First-principles data

According to r2SCAN+rVV10, the (111) surface of cubic P-43m ZrO2 (bare, lowest termination found) (remark: not checked against measurements; keeps its phase only while its symmetry is held) has a surface energy of 1.39 J/m².
At the rev-vdW-DF2//r2SCAN+rVV10 level, the reaction O-H* + (O)2SiHCl* → (O)3SiH* + HCl (later ligand exchange; following O-H* + SiHCl3 → O-SiHCl2* + HCl and then O-H* + O-SiHCl2* → (O)2SiHCl* + HCl; the grafted Si is bonded to two O of the surface) on amorphous SiO₂ surface bearing 4.1 OH groups per nm² (1.45 nm² surface cell) (remark: r2SCAN+rVV10 missed its lab check on barriers; may be largely strain; one patch of a glass that a learned potential made) shows an activation barrier of 2.02 eV and an Ea,rev (from adsorbed products) of 0.40 eV.
According to rev-vdW-DF2 with HSE06 band edges, Be_{Ga} in CuAu-ordered Ga₀.₅Al₀.₅As (P4̄m2) (chemically ordered alloy, elemental reservoirs (Δμi = 0 for all species)) (remark: not checked against measurements) has a formation energy (EF = Eg/2) of 0.14 eV and a most stable charge state with the Fermi level at midgap of -1 e.
At the r2SCAN+rVV10 level, the reaction MoOCl4 → MoOCl3* + Cl* on amorphous MoO3 with 4.1 OH per nm² (a model of molybdenum's native oxide) (1.46 nm² cell) (remark: not checked against measurements; one patch of a glass that a learned potential made) shows an energy of the adsorbed products relative to the separated reactants of -1.01 eV.
According to RPBE//rev-vdW-DF2, AlF₃ on Rh(211) (remark: the same calculation in rev-vdW-DF2 missed its lab check on binding energies) has a Gibbs adsorption energy within the harmonic approximation at 200 °C and 10 Pa of 0.32 eV, a Gibbs adsorption energy within the harmonic approximation at 300 °C and 10 Pa of 0.56 eV and a Gibbs adsorption energy within the harmonic approximation at 400 °C and 10 Pa of 0.79 eV.
According to scalar-relativistic MP2, an isolated Mn⁰–Ge⁰ atom pair (zero of energy at infinitely separated atoms, lowest electronic state obtained) (remark: not checked against measurements) has an E_int at R = 1.8 Å of 2.524 eV, an E_int at R = 2 Å of 0.219 eV and an E_int at R = 2.2 Å of -0.778 eV.
According to RPBE + dilute-defect thermodynamics, antisite vanadium on the Al sublattice in vanadium trialuminide (I4/mmm) (Al 2b site, D0_22 structure) (remark: not checked against measurements; it's magnetic in only some functionals) has an effective E_f of the defect in stoichiometric material at low T of 1.19 eV.
At the ωB97M-V/SMD//B3LYP-D4 level, Mo–O bond cleavage in MoO₂(OH)-OMoO₂OH (a cluster model of MoO₃) by H₂PO₄⁻ in aqueous solution (extra explicit waters: 3, etchant: 1 M, path: new group binds to the metal first) (remark: this method missed its lab check; the change with temperature is unreliable; the vibrations don't confirm a saddle; the metal has fewer neighbors than in many solids, so may react far more easily than its film; the metal may hold too few waters; ωB97M-V's barriers on metals are below measured ones; forms with a further bridge, which can be much lower, were left out) shows an activation free energy at 80 °C (largest rise from the reactants or any earlier minimum) of 35.4 kJ mol⁻¹, a common logarithm of the transition-state theory (TST) rate per bond per second in 1 molar etchant at 80 °C of 7.6, an activation free energy at 160 °C (largest rise from the reactants or any earlier minimum) of 36.4 kJ mol⁻¹ and a common logarithm of the transition-state theory (TST) rate per bond per second in 1 molar etchant at 160 °C of 8.6.
According to harmonic transition-state theory on RPBE//rev-vdW-DF2, the reaction TiCpCl* → Ti(Cp)* + Cl* on Si-terminated C54-TiSi2(111) has a log₁₀ of the forward rate constant kf (s⁻¹) at 200 °C of 10.6, a log₁₀ of the forward rate constant kf (s⁻¹) at 300 °C of 11.0, a log₁₀ of the forward rate constant kf (s⁻¹) at 400 °C of 11.2 and a log₁₀(k_−1/s⁻¹), reverse step, per site with θ = 1 for each reacting adsorbate, T = 300 °C of 7.8.
According to transition-state theory on r2SCAN+rVV10, H2O adsorbed on a full inhibitor layer of 3-hexyne (bound by hexyne → C6H9* + ½ H2; 2.8 per nm²) on bare (100) face of TiN (1.78 nm² supercell) (remark: this method missed its lab check on layers' densities and losses) has a kB T² d ln k_des/dT for molecular desorption at 250 °C of 1.08 eV, a log10 of the pre-exponential factor for molecular desorption in s⁻¹ at 250 °C of 16.6, a log10 k_des (k_des in s⁻¹) for desorption of the intact molecule at 150 °C of 3.8, a log10 k_des (k_des in s⁻¹) for desorption of the intact molecule at 250 °C of 6.2, a log10 k_des (k_des in s⁻¹) for desorption of the intact molecule at 350 °C of 7.9 and a log10 k_des (k_des in s⁻¹) for desorption of the intact molecule at 450 °C of 9.1.
According to harmonic transition-state theory on RPBE//rev-vdW-DF2, the reaction SiH3CH3* → CH3* + SiH3* on Cu(111) (remark: a lower path, on which other bonds change too, may exist; the reactant is unbound in this method, so this means little) has a log₁₀ of the forward rate constant kf (s⁻¹) at 200 °C of -6.0, a log₁₀ of the forward rate constant kf (s⁻¹) at 300 °C of -2.8 and a log₁₀ of the forward rate constant kf (s⁻¹) at 400 °C of -0.5.
At the CCSD(T)//ωB97X-D3(BJ) level, oxygen atom transfer between RhCl₃ and N₂O to give RhOCl₃ and N₂ in the gas phase (remark: the same calculation in ωB97M-V missed its lab check on activation energies; a ground state's spin is unsure; a large T1 diagnostic; its basis overbinds saddles with such heavy atoms, so the barrier is probably too low) shows a 298 K activation enthalpy for the singlet channel measured from the separated-reactant asymptote of 60.4 kJ mol⁻¹.
At the r2SCAN+rVV10 level, wz-GaN:Ca,Ta with 4.17% Ca and 2.08% Ta as percentages of all cation sites (σ = 0, single SQS configuration, Ga₄₅Ca₂TaN₄₈) (remark: not checked against measurements) shows a kt2 (electromechanical coupling) of 2.1 %.
At the RPBE//rev-vdW-DF2 level, the reaction Mo(CH2CHCH2)Cp(CO)2* → Mo(cyclo[CCHCHCHCH])(CH2CHCH2)(CO)2* + H* on Mo(110) precovered with 1.7 (Cp) per nm² (1.75 nm² cell) (remark: an adsorbed state may be short-lived) shows an energy barrier for the surface reaction from the adsorbed initial state of 1.71 eV.
At the GGA-PBEsol level, interstitial He at the 1/2⟨110⟩ edge dislocation in Ir (Fm-3m) (Burgers vector 1/2⟨110⟩, line along ⟨112⟩, glide plane (111), one defect per 9.4 Å of line) shows a nearest-neighbor distance of He at the dislocation core of 1.82 Å, a q_Löwdin(He) at the dislocation core of 0.12 e, a separation between the most favourable binding site and the centre of the dislocation core of 2.9 Å and an excess Voronoi cell volume at its preferred segregation site in the solute-free core of 5.4 %.
At the GGA-PBEsol level, Sc₃Ni₄Ge₄ (Immm) (r2SCAN-relaxed structure, a < b < c) shows a ballistic-limit conductance per cross-sectional area, current crossing the (001) plane of 0.337 ×10¹⁵ S/m², a ballistic-limit conductance per cross-sectional area, current crossing the (100) plane of 0.416 ×10¹⁵ S/m², a ballistic-limit conductance per cross-sectional area, current crossing the (010) plane of 0.276 ×10¹⁵ S/m², a ballistic-limit conductance per cross-sectional area, current crossing the (110) plane of 0.386 ×10¹⁵ S/m², a ballistic-limit conductance per cross-sectional area, current crossing the (101) plane of 0.410 ×10¹⁵ S/m² and a ballistic-limit conductance per cross-sectional area, current crossing the (011) plane of 0.297 ×10¹⁵ S/m².
According to rev-vdW-DF2, the reaction Ru(MeCp)* + O* → Ru(cyclo[C(CH2)CHCHCHCH])* + OH* on Ru(0001) (remark: this method missed its lab check; no saddle was found on the path) has an activation energy along the proposed path, from separately adsorbed reactants of 1.52 eV.
According to B3LYP-D4/C-PCM, the aqueous cleavage of the Zn-O bond of Zn(OH)(H2O)2-OIn(OH)2(H2O) (a cluster model of an oxide of In, Ga, Zn or Sn, such as IGZO or ITO) by HF with H3O⁺ (3 more waters included explicitly, 1 mol dm⁻³ etchant with its components already associated, metal first takes up the new ligand) (remark: this method missed its lab check; the metal has fewer neighbors than in many solids, so may react far more easily than its film; the metal may hold too few waters; ωB97M-V's barriers on metals are below measured ones; forms with a further bridge, which can be much lower, were left out) has a G(top) − G(bottom) at 25 °C for the two points that set the ωB97M-V barrier of 40.7 kJ mol⁻¹.
At the HSE06-D3//r2SCAN+rVV10 level, AlH3(NMe3) adsorbed on hydroxylated α-Al2O3(0001), with 15.3 bridging OH per nm² (coverage 0.73 per nm², intact) (remark: not checked against measurements) shows an E_ads (negative for stable adsorption) of -1.27 eV.
At the r2SCAN-D4//ωB97X-D3(BJ) level, gaseous Si(CH2tBu)Cl3 (name: trichloro(neopentyl)silane) (remark: not checked against measurements) shows a vertical IE of 9.98 eV, an adiabatic ionisation energy of 9.39 eV and a negative-ion vertical detachment energy of 2.55 eV.
At the PBEsol on r2SCAN+rVV10 geometries level, a free-standing HfO₂ slab (parent phase: non-polar orthorhombic Pbcn, orientation: (100), cation layers: 6) (2 adsorbed H₂O per face per 30 Å² surface unit cell, indices based on a 4.9 × 5.7 × 5.2 Å unit cell) (remark: the same calculation in r2SCAN+rVV10 missed its lab check) shows a surface formation energy (mean of both faces, relative to the crystal and free H2O at 0 K) of -0.12 J/m² and a mean H₂O uptake energy per molecule, relative to the adsorbate-free film (negative if downhill) of -1.904 eV.
At the rev-vdW-DF2 level, subsurface H_i in IrSi(011) (Si termination) (axes b < a < c, the most weakly bound atom of an adsorbed layer of 10.2 H atoms/nm² (8 per cell), with the others left on the surface, most stable site up to 2.15 Å deep) shows a H height above the topmost atoms of the clean surface of -1.59 Å, a shortest d(H–Ir) of 1.82 Å, a distance from H to its nearest H neighbor in the adlayer of 2.97 Å and a net Bader charge of H of -0.04 e.
According to rev-vdW-DF2//r2SCAN+rVV10, the reaction Mo(cht)(CO)3 → C10H7MoO3* + H* (by C-H scission; Mo(cht)(CO)3 = tricarbonyl(cycloheptatriene)molybdenum) on bare (110) face of tungsten (1.13 nm² supercell) (remark: not checked against measurements) has an E(adsorbed products) − E(separated reactants), with the surface annealed of -6.30 eV.
At the optB88-vdW//rev-vdW-DF2 level, SiI₂OC(CH₃)(CHC(CH₃)(O))_ads → acac_ads + SiI₂_ads on PtSi(011) (Si termination, b < a < c) (acac: acetylacetonate) (remark: not checked against measurements) shows a reaction energy for separately adsorbed reactants and products of 0.71 eV.
According to ωB97M-V//ωB97X-D3(BJ), the gas-phase dissociation BHEt⁻ → BEt + H⁻ (remark: not checked against measurements; a ground state's spin is unsure) has a dissociation energy at 0 K of 2.54 eV.
In the lab, Si (Fd-3m) shows a defect level above the valence band of 0.33 eV (single crystal, for Ni, acceptor) and a defect level below the conduction band of 0.43 eV (for Ni, acceptor). According to r²SCAN, Ni_{Si} in elemental silicon (μ_tot(q = 0) = 0 μB, μ_tot(q = -1) = 1 μB) (remark: the spin is unsure; this method missed its lab check) has an acceptor level (0/-) above Ev of 0.48 eV and an acceptor level (0/-) below Ec of 0.30 eV.
At the HSE06 on r2SCAN geometries level, an O atom (neighbours Zn at 1.90 Å (which has 3 O), Zn at 1.95 Å (4 O), In at 2.14 Å (6 O); 2.79 Å from the defect) at an O vacancy (charge +1; the missing O was bonded to 1 In and 3 Zn; nearest metals Zn at 1.7 Å, Zn at 1.7 Å, Zn at 1.9 Å, In at 2.4 Å and Ga at 3.6 Å) in In-Ga-Zn oxide (amorphous, 1:1:4 metal atomic ratio) (remark: not checked against measurements; a learned potential made the glass; this form is never the stable one in HSE06) shows a ¹⁷O isotropic hyperfine coupling constant of -66.9 MHz, an oxygen-17 principal hyperfine parameter A of smallest magnitude of -52.3 MHz, a ¹⁷O hyperfine principal value (intermediate in magnitude) of -52.7 MHz and a largest-magnitude principal value of the ¹⁷O hyperfine tensor of -95.7 MHz.
At the r2SCAN ΔSCF on r2SCAN+rVV10 geometries level, an N atom (in C2H6N; bonded to 2 C, and to Al of the surface) of reacted SiH(NMe2)3 (split into C4H13N2Si (on Al and N) and C2H6N (on Al)) on bare (101̄0) face of AlN (areal coverage of 1.08 per square nanometer) (remark: not checked against measurements; other products may be lower) shows a N 1s XPS chemical shift vs. gas-phase SiH[N(CH3)2]3 (N bonded to 2 C and Si) of -1.24 eV, a N 1s core-electron binding-energy shift excluding final-state relaxation, relative to N coordinated by 2 C and Si in gas-phase SiH(NMe₂)₃ of 0.10 eV and a final-state (screening) part of the N 1s shift (relative to N bonded to 2 C and Si in gaseous SiH(NMe2)3) of -1.34 eV.
According to TASK, a C dangling bond (backed by three Si) near the interface of SiO2 on the polar faces of 4H-SiC (1.0 Å into the 4H-SiC from interface 2, the C face, (000-1), of 4H-SiC against SiO2) (remark: one site in one model; one charge is only metastable; the same calculation in HSE06 failed its lab check) has a Fermi level above the 4H-SiC VBM at which charge states +1 and 0 have equal formation energy of -0.34 eV.
At the r²SCAN level, an In atom (bonded to 6 O; to 5 O without the defect; 2.63 Å from the defect) at interstitial H (charge +1; as a hydroxyl; nearest metals In at 2.6 Å, In at 2.7 Å, Ga at 3.0 Å, Ga at 3.1 Å and Zn at 3.1 Å) in reduced-density amorphous InGaZnO₄ (ρ = 5.24 g cm⁻³) (remark: not checked against measurements; a learned potential made the glass; without the cell's charged background, about 0.2 eV higher per unit of positive charge; with the core hole its sign may differ) shows an In 1s BE shift (initial state only) vs. mean In BE of the defect-free film of -0.17 eV and an initial-state contribution to the In 1s binding energy shift, referenced to the same atom with no defect present of 0.20 eV.
At the r2SCAN-D4//ωB97X-D3(BJ) level, the gas-phase ion-pair formation e⁻ + WPhF5 → WF5⁻ + Ph⁺ + e⁻ (remark: not checked against measurements) shows a thermochemical threshold at 0 K of 8.75 eV.
According to r2SCAN+rVV10, wurtzite ZnO ((0001) film at +2% biaxial strain) (remark: not checked against measurements) has a kt2 (electromechanical coupling) of 14.1 %.